CH2CH* → C2H2* + H* on the Ni/Si-terminated NiSi(010) surface (lattice parameters b < a < c)
functional: RPBE//rev-vdW-DF2
remark: not checked against measurements
reaction energy E_rxn, non-interacting separate adsorbates: -0.04 eV

hydrogenated amorphous silicon carbide (SiC:H) with 42% H (modelled as Si40C44H60), reaction Si-CH3 + NH3 → Si-NH2 + CH4 of one molecule with one Si-CH3 bond, at one 1.86 Å bond picked for a low product, with the attacked Si bonded to 4 C, and the leaving C to 3 H and 1 Si at angles of 107°, 113° and 114° to the bond
functional: r2SCAN+rVV10
remark: this method missed its lab check on reaction energies; the glass is a bond-switching model
ΔEr (free gas + empty glass → reacted glass + free gaseous byproduct, < 0 if favorable): -0.84 eV

Si(100)-(2×1):F with one F on each dimer atom, etch step (*Si)2(*SiF)SiF → the surface without it + SiF2(g) (SiF2 leaving, with its neighbour's F), surface unit cell of 1.18 nm²
functional: RPBE//r2SCAN+rVV10
remark: r2SCAN+rVV10 missed its lab check on desorption; for the first to leave a perfect terrace; other bonds change too
reaction energy to the separated products: 3.72 eV

OH-terminated amorphous SiO2 (4.1 groups/nm²) bearing O-Ru(PhEt)(Et-chd·H)* formed from Ru(PhEt)(Et-chd) and O-H*, reaction Ru(PhEt)(Et-chd·H)* + H2 → RuH(PhEt)* + Et-chd·H2, 1.45 nm² surface unit cell
functional: r2SCAN+rVV10
remark: not checked against measurements; one patch of a glass that a learned potential made; the precursor's own reaction is doubtful; the slab has a lower form
energy change of reaction from isolated reactants to adsorbed products: -0.44 eV
ΔEr for non-interacting reactants going to non-interacting products: 0.34 eV
ΔE_des (gaseous product): 0.78 eV

reaction MoCp2* → Mo(Cp)* + (Cp)* on Mo(110)
functional: optB88-vdW//rev-vdW-DF2
remark: this method puts whole depositions too far uphill
reaction energy E_rxn, non-interacting separate adsorbates: -0.06 eV

cyclo[CH2CHCHCHCH2CHCHCH]* + O* → cyclo[CCHCH2CHCHCHCH2CH]* + OH* on Rh(111)
functional: optB88-vdW//rev-vdW-DF2
remark: not checked against measurements
reaction energy E_rxn, non-interacting separate adsorbates: 0.39 eV

reaction cyclo[C(CH2CH3)(SiH2)CHCHCHCH]* → cyclo[C(CH2CH3)(SiH)CHCHCHCH]* + H* on Si-terminated NiSi2(111)
functional: RPBE//rev-vdW-DF2
remark: not checked against measurements
reaction energy E_rxn, non-interacting separate adsorbates: -0.30 eV

RuH(PF2)2(PF3)(a) → RuH(PF2)(PF3)(a) + PF2(a) on the ruthenium (0001) surface
functional: optB88-vdW//rev-vdW-DF2
remark: this method puts whole depositions too far uphill
reaction energy E_rxn, non-interacting separate adsorbates: 0.21 eV

the reaction AlCpCl* → AlCl* + (Cp)* on Al/Ir-terminated IrAl(110)
functional: r2SCAN+rVV10//rev-vdW-DF2
remark: this method puts whole depositions too far uphill
reaction energy E_rxn, non-interacting separate adsorbates: 0.35 eV

amorphous Si3N4, surface groups: 4.3 NH2/nm² + 4.3 NH/nm², reaction [C5H7O2]* + Ru(tmm)(CO)3 → [C5H7O2]Ru(tmm)(CO)2* + CO (Ru(tmm)(CO)3 = tricarbonyl(trimethylenemethane)ruthenium) at a full inhibitor layer of acetylacetone (enol) (bound by Hacac + NH2* → C5H7O2* + NH3; 3.4 per nm²), 1.16 nm² surface unit cell
functional: r2SCAN+rVV10
remark: not checked against measurements; its edge-sharing tetrahedra may be unusually reactive; one patch of a glass that a learned potential made; the slab has a lower form
energy change of reaction from isolated reactants to adsorbed products: 0.64 eV
ΔEr for non-interacting reactants going to non-interacting products: 0.80 eV

CHCCHO(a) → HCO(a) + CHC(a) on the cobalt (0001) surface
functional: RPBE//rev-vdW-DF2
remark: not checked against measurements
reaction energy E_rxn, non-interacting separate adsorbates: 0.37 eV

Rh(cyclo[CCHCHCHCH])(CO)2* → Rh(CO)2* + cyclo[CCHCHCHCH]* on the Al/Rh-terminated RhAl(110) surface
functional: optB88-vdW//rev-vdW-DF2
remark: this method puts whole depositions too far uphill
reaction energy E_rxn, non-interacting separate adsorbates: 0.05 eV